Relaxed structures from a DFT study of a free-standing 0.84 nm diameter [001] nanowire of RhSi (Pnma); 26 atoms per repeat

They can include metastable forms, forms that only their symmetry keeps from distorting, and reference structures, such as a clean host or a free molecule. Many lattices were held, and may come from another functional.

A wire (13 Rh and 13 Si atoms), relaxed in PBEsol:
26
Lattice="6.3818 0 0 0 19.4 0 0 -9.7 16.8009" pbc="T F F"
Si 3.547 3.584 5.089
Si 3.547 6.116 5.089
Rh 5.02 2.081 5.917
Rh 5.375 4.85 5.924
Rh 5.02 7.619 5.917
Rh 1.44 3.331 6.037
Rh 1.44 6.369 6.037
Si 2.997 1.871 6.954
Si 2.997 7.829 6.954
Si 2.417 4.85 7.502
Si 5.986 3.226 7.652
Si 5.986 6.474 7.652
Rh 4.471 4.85 8.598
Rh 4.463 1.937 8.834
Rh 1.693 2.891 8.759
Rh 1.693 6.809 8.759
Rh 4.463 7.763 8.834
Si 0.762 4.85 9.714
Si 6.063 2.542 10.399
Si 3.576 3.337 10.397
Si 3.576 6.363 10.397
Si 6.063 7.158 10.399
Rh 5.291 4.85 11.267
Rh 1.528 3.481 11.458
Rh 1.528 6.219 11.458
Si 3.248 4.85 12.417

A wire (13 Rh and 13 Si atoms), relaxed in r2SCAN:
26
Lattice="6.3818 0 0 0 19.4 0 0 -9.7 16.8009" pbc="T F F"
Si 3.553 3.58 5.072
Si 3.554 6.12 5.072
Rh 5.014 2.059 5.893
Rh 5.377 4.85 5.908
Rh 5.015 7.641 5.893
Rh 1.459 3.3 6.026
Rh 1.459 6.4 6.026
Si 3.005 1.851 6.951
Si 3.005 7.849 6.95
Si 2.375 4.85 7.496
Si 5.955 3.208 7.644
Si 5.955 6.492 7.644
Rh 4.435 4.85 8.584
Rh 1.667 2.894 8.759
Rh 1.667 6.806 8.759
Rh 4.451 1.91 8.853
Rh 4.451 7.79 8.853
Si 0.791 4.85 9.752
Si 6.075 2.563 10.386
Si 3.593 3.323 10.418
Si 3.593 6.377 10.418
Si 6.075 7.137 10.386
Rh 5.299 4.85 11.277
Rh 1.552 3.468 11.481
Rh 1.552 6.233 11.481
Si 3.264 4.85 12.429
